ScMgIr intermetallic in #107 by r2SCAN → C_abs/V of a small sphere in water (400–700 nm) 16 μm²/μm³, C_abs/V of a small sphere in water (700–1350 nm) 5.2 μm²/μm³